Task: estimate the r2SCAN+rVV10 result for the reaction [C2H3O2]* + Ru(dmbd)(CO)3 → [C2H3O2]Ru(dmbd)(CO)2* + CO (Ru(dmbd)(CO)3 = tricarbonyl(2,3-dimethylbutadiene)ruthenium) at a full inhibitor layer of acetic acid (bound by AcOH → C2H3O2* + ½ H2; 6.7 per nm²) on Cu (111), bare (1.48 nm² surface unit cell) (remark: not checked against measurements).
Answer: E(adsorbed products) − E(separated reactants) 1.11 eV and ΔE$_{r}$ for non-interacting reactants going to non-interacting products 1.25 eV

Q: What does HSE06 at r2SCAN's lattice give for a substitutional Mg impurity in silicon (+1 charge state, T$_{d}$ symmetry)?
A: The mean bond length d_Mg–Si from the defect Mg to its 4 nearest Si atoms (64-atom host supercell, 1×1×1 k-mesh) is 2.616 Å.

Q: What does DFT-r2SCAN give for Sb at a Si site of the [001] Σ5 (310) symmetric tilt grain boundary in C1 (CaF2-type) NiSi$_{2}$ (solute replacing Si at 0.9 Å from the GB plane, coverage of 1 atom per 0.92 nm²) (remark: not checked against measurements)?
A: The ΔE$_{seg}$ from a substitutional site in bulk NiSi$_{2}$ (negative = attractive) is -1.14 eV.

Q: What does transition-state theory on rev-vdW-DF2//r2SCAN+rVV10 give for the reaction O-H* + MoCp2H2 → O-MoH(C5H5)2* + H2 (MoCp2H2 = bis(cyclopentadienyl)dihydridomolybdenum) on OH-terminated amorphous SiO$_{2}$ (4.1 OH nm⁻²) (cell footprint 1.45 nm², gas pressure set to 10 Pa) (remark: this method missed its lab check on sticking probabilities; a higher saddle may lie on the way; one patch of a glass that a learned potential made; the reference surface relaxed to a lower form; the slab has a lower form; the surface rearranged as it relaxed)?
A: The lg(k$_{rev}$/s⁻¹), T = 250 °C is -0.1 and the log10 of the reactive sticking coefficient at 250 °C is -6.9.

Task: estimate the RPBE//r2SCAN+rVV10 result for the reaction MoF6 → MoF5* + F* on disordered RuO2 layer on Ru(0001), with 3.8 OH per nm² (a model of ruthenium's native oxide) (1.57 nm² cell) (remark: not checked against measurements; a structure isn't fully relaxed; its electronic state is in doubt; one patch of a glass that a learned potential made).
Answer: E(adsorbed products) − E(separated reactants) 0.55 eV

Q: What does DFT-PBEsol give for erbium-doped ZrO$_{2}$ in the polar Pca2_1 phase, Er on 12.5% of cation sites with compensating V_O on 3.12% of O sites (fully relaxed, single Zr$_{28}$Er$_{4}$O$_{62}$ SQS) (remark: not checked against measurements; a more distorted form of the stress-free polar phase is lower)?
A: The bulk modulus (Voigt–Reuss–Hill average) is 203 GPa and the Hill-averaged shear modulus is 87 GPa.

Q: What does HSE06 on r2SCAN geometries give for a Ga atom (bonded to 4 O; to 5 O without the defect; 3.89 Å from the defect) at an O vacancy (charge +2; the missing O was bonded to 2 In, 1 Ga and 1 Zn; nearest metals Zn at 1.9 Å, Ga at 2.0 Å, In at 2.4 Å, In at 2.6 Å and Ga at 3.3 Å) in a-InGaZnO (In:Ga:Zn = 2:1:2) (remark: such values missed their lab check; a learned potential made the glass)?
A: The C_Q (e²qQ/h) of ⁷¹Ga is -22.4 MHz.

Task: estimate the DFT-r2SCAN result for an O vacancy (charge +1; the missing O was bonded to 2 Ga and 1 Zn; nearest metals Ga at 1.7 Å, Ga at 1.7 Å, Zn at 2.6 Å, Ga at 3.3 Å and Zn at 3.5 Å) in a-InGaZnO (In:Ga:Zn = 1:3:2) (remark: not checked against measurements; a learned potential made the glass; this form is never the stable one in HSE06).
Answer: rms width of the whole ESR spectrum from In, Ga and H hyperfine coupling 82.4 mT, rms EPR linewidth ΔB$_{rms}$ (whole pattern, In, Ga and H hyperfine structure, top-contributing nucleus left out) 18.3 mT and spin delocalization (participation ratio, fraction of the ~170-atom cell) 0.036

Q: What does r2SCAN+rVV10 give for a free-standing HfO$_{2}$ slab (parent phase: tetragonal P42/nmc, orientation: (001), cation layers: 5) (pristine surface, indexed using lattice parameters 3.6, 3.6 and 5.2 Å) (remark: not checked against measurements)?
A: The energy of the parent bulk crystal relative to the bulk monoclinic (P21/c) phase is 127.8 meV per cation.

Q: What does transition-state theory on HSE06-D3(BJ)//r2SCAN+rVV10 give for HfCl4 adsorbed on a full inhibitor layer of acetic acid (bound by AcOH + OH* → C2H3O2* + H2O; 5.4 per nm²) on OH-terminated amorphous Al$_{2}$O$_{3}$ (7.2 OH nm⁻²) (cell footprint 1.11 nm², gas pressure set to 10 Pa) (remark: not checked against measurements; one patch of a glass that a learned potential made; the reference layer relaxed to a lower form; the slab has a lower form; with estimated vibrations)?
A: The log₁₀ of the equilibrium fractional surface coverage of the undissociated molecule at 250 °C, reactions excluded is 0.0.

Q: What does DFT-PBEsol give for the band of the symmetric N-H stretch of weakly hydrogen-bonded NH2 bonded to Si (2 modes per cell) at the reacting site before the step N-H* + SiMe3Cl → N-SiMe2Cl* + CH4 on β-Si$_{3}$N$_{4}$(0001) surface terminated with 6.0 NH$_{2}$ and 6.0 NH per nm² (1.5 nm² supercell)?
A: The average length of the stretching bonds is 1.023 Å.

Q: What does PBEsol on rescaled r2SCAN geometries give for F in an interstitial position in cubic platinum in Fm$\bar{3}$m (p(HF) = p(H$_{2}$) = 1 bar, assuming no compound formation) (remark: not checked against measurements; run without spin, though r2SCAN would give the crystal moments)?
A: The base-10 logarithm of the solid solubility of fluorine at 100 °C in atoms per matrix atom is -79.9, the base-10 logarithm of the solid solubility of fluorine at 400 °C in atoms per matrix atom is -46.2 and the base-10 logarithm of the solid solubility of fluorine at 800 °C in atoms per matrix atom is -30.5.

Task: estimate the rev-vdW-DF2 result for the reaction Ti(NH3)CpCl3* → Ti(NH3)CpCl2* + Cl* on N/Ti-terminated TiN(100) (remark: this method puts whole depositions too far uphill).
Answer: reaction energy for separately adsorbed reactants and products 0.02 eV

Q: What does binary-encounter-Bethe (BEB) theory on Hartree-Fock orbitals with an ωB97M-V threshold give for gaseous CF3OCF3 (name: bis(trifluoromethyl) ether) (remark: not checked against measurements)?
A: The total electron-impact ionization cross section at 200 eV is 8.66 Å², the total electron-impact ionization cross section at 500 eV is 5.95 Å² and the total electron-impact ionization cross section at 1000 eV is 3.85 Å².

Q: What does DFT-HSE06 give for a V_O–F complex near the a-Al$_{2}$O$_{3}$/bixbyite In$_{2}$O$_{3}$(001) interface (2.4 Å from interface 1, on the bixbyite In$_{2}$O$_{3}$ side) (remark: one site in one model; not checked against measurements)?
A: The dissociation energy for release of a free F atom, defect charge q = +1 in both initial and final states is 5.78 eV, the F binding energy (relative to the isolated atom, positive means bound) with the electron chemical potential at the VBM of In$_{2}$O$_{3}$ (bixbyite) is 2.92 eV, the fluorine binding energy referenced to the isolated atom (Fermi energy at the center of the bixbyite In$_{2}$O$_{3}$ bandgap, positive if favorable) is 4.22 eV and the BE w.r.t. free F atom (positive = bound, E$_{F}$ at bixbyite In$_{2}$O$_{3}$ CB edge) is 5.52 eV.

Q: What does r2SCAN+rVV10 give for the anatase modification of TiO$_{2}$ ((112) epilayer, biaxial strain -3%, SG C2/c, parent anatase axes, a ≤ b) (remark: this method missed its lab check; r2SCAN+rVV10 missed a lab check of how strain shifts anatase's soft mode)?
A: The wavenumber of the soft transverse optical phonon polarised along a is 240 cm-1, the soft phonon frequency for polarization along b is 240 cm-1, the ω$_{soft}$ (E ∥ c) is 357 cm-1, the fractional soft-mode contribution to ε$_{ion}$ along a is 0.47, the fractional soft-mode contribution to ε$_{ion}$ along b is 0.47 and the relative contribution of the soft mode to the lattice dielectric constant along c is 0.93.

Q: What does LAK on r2SCAN geometries give for an O atom (neighbours Ga at 1.79 Å (which has 3 O), Zn at 1.89 Å (4 O), Zn at 1.91 Å (5 O); 2.78 Å from the defect) at an O vacancy (charge +1; the missing O was bonded to 2 Ga and 1 Zn; nearest metals Ga at 1.7 Å, Ga at 1.9 Å, Zn at 2.6 Å, Zn at 2.8 Å and Ga at 3.3 Å) in Ga-Zn-O in the amorphous phase (Ga:Zn at. ratio 1:1) (remark: not checked against measurements; a learned potential made the glass; it may ionize in a larger cell; this form is never the stable one in HSE06)?
A: The ¹⁷O isotropic hyperfine coupling constant is -46.0 MHz, the oxygen-17 principal hyperfine parameter A of smallest magnitude is -36.6 MHz, the intermediate-magnitude principal value of the ¹⁷O hyperfine tensor is -36.7 MHz and the largest-magnitude principal value of the ¹⁷O hyperfine tensor is -64.6 MHz.

Q: What does rev-vdW-DF2 give for SiH$_{2}$Cl on the Si-terminated TiSi$_{2}$(111) slab (Strukturbericht C54, initial Br adatom density 8.8 per nm²) (1.36 nm² surface supercell) (remark: the surface itself rearranges; the layer has a lower arrangement that the search missed; the search may have missed a lower arrangement of the layer; may include a further rebuilding of the surface; the layer is metastable)?
A: The shortest Si_ads–Si_surf distance is 2.40 Å, the internal Si-H bond length of the adsorbate is 1.49 Å and the internal Si-Cl bond length of the adsorbate is 2.08 Å.

Task: estimate the DD-RSH-CAM + a hydrogenic model with r2SCAN's band mass result for an O-for-As substitution in indium arsenide (remark: spin-orbit coupling matters here, and is left out; this method missed its lab check).
Answer: E(+/0) - E$_{VBM}$ 0.53 eV and E$_{CBM}$ - E(+/0) 0.00 eV

Task: estimate the r2SCAN+rVV10 result for Ti(OiPr)4 adsorbed on Si0.5Ge0.5(100)-(2×1), with one H on each dimer atom (molecular adsorbate, areal density 0.41 nm⁻²) (remark: one random arrangement of the alloy).
Answer: net charge of the adsorbed species by Bader partitioning -0.04 e and shift in the local vacuum level above the surface upon adsorption -0.34 eV

Q: What does HSE06//r2SCAN+rVV10 give for amorphous InGaZnO$_{4}$ with OH (rearranged, 3.4 HCl adsorbed per nm²) (surface unit cell of 1.16 nm²) (remark: a rebuilt layer, which a real surface needn't reach; one patch of a glass that a learned potential made)?
A: The valence band maximum of the slab's upper half relative to vacuum is -8.34 eV and the E$_{LUMO}$ − E$_{vac}$ for the upper half of the slab is -3.85 eV.

Q: What does HSE06 ΔSCF on r2SCAN geometries give for an O atom (of a hydroxyl; neighbours In at 2.14 Å (which has 6 O), In at 2.15 Å (5 O); H at 0.963 Å; 0.96 Å from the defect) at interstitial H (charge -1; as a hydroxyl; nearest metals In at 2.6 Å, In at 2.6 Å, In at 2.8 Å, Zn at 3.1 Å and In at 3.2 Å) in amorphous In-Ga-Zn oxide (In:Ga:Zn = 2:2:1) (remark: a learned potential made the glass; metals trap two of the electrons, and in HSE06 such forms are almost never as stable as charge +1; includes a lasting rearrangement of the glass; without the cell's charged background, about 0.2 eV higher per unit of positive charge)?
A: The ΔE$_{B}$(O 1s) with respect to the pristine-film O average is 0.74 eV.

Q: What does harmonic transition-state theory on r2SCAN+rVV10//rev-vdW-DF2 give for the surface reaction BH$_{3}$_ads → BH$_{2}$_ads + H_ads on Ru(0001) with 5.9 × 10¹⁴ cm⁻² of preadsorbed Cl (1.02 nm² surface supercell) (remark: the same calculation in rev-vdW-DF2 missed its lab check on clean surfaces' barriers)?
A: The log10(k$_{f}$/s⁻¹) at 200 °C is 11.9, the log10(k$_{f}$/s⁻¹) at 300 °C is 12.2, the log10(k$_{f}$/s⁻¹) at 400 °C is 12.5 and the log10 of the backward rate constant in site⁻¹ s⁻¹ at 300 °C and unit coverages is 8.7.

Q: What does G0W0@r2SCAN + r2SCAN relaxation energies give for a C-for-Dy substitution in cubic dysprosium oxide in Ia$\bar{3}$ (Wyckoff 24d, CN = 6 (O), d$_{avg}$ = 2.28 Å) (remark: the host's gap may be too narrow; not converged with the cell's size; not checked against measurements; 4f levels left out)?
A: The E(+/-) - E$_{VBM}$ is 3.73 eV.